At the BEEF-vdW on rev-vdW-DF2 geometries level, an ordered monolayer of the carboxylic acid C12H25NO2 (R-COOH → RCOO* + ½ H2, R = 11-aminoundecyl) on clean Cu(111) single-crystal surface (4.55 × 10¹⁴ molecules/cm², 1 per cell) (remark: this kind of calculation missed its lab check; such changes were mostly too negative) shows a WF shift vs. uncoated substrate of -1.74 eV. According to r2SCAN+rVV10 on rev-vdW-DF2 geometries, an ordered monolayer of the alcohol C8H18O (R-OH → RO* + H*, R = octyl, H* on a surface anion) on TiO₂ (anatase, (101) surface, no adsorbates) (2.58 × 10¹⁴ molecules/cm², 1 per cell) (remark: this kind of calculation missed its lab check; such changes were mostly too negative; protons moved, so the layer isn't quite the equation's product) has a coating-induced work function change Δφ from the vacuum level shift under flat-band conditions of -1.36 eV.